| Crystal | Case | Theory | Remark | Quadrupole coupling C_Q of ⁶⁷Zn [MHz] |
|---|---|---|---|---|
| amorphous InGaZnO4 of low density (5.24 g/cm³) | Zn atom (bonded to 4 O; 3.06 Å from the defect) at an O vacancy (charge +2; the missing O was bonded to 1 In, 1 Ga and 1 Zn; nearest metals In at 2.2 Å, Zn at 2.2 Å, Ga at 2.8 Å, Zn at 3.1 Å and In at 3.5 Å) | HSE06 on r2SCAN geometries | such values missed their lab check; a learned potential made the glass; includes a lasting rearrangement of the glass; the sign means little, as η is near 1 | -24.7 |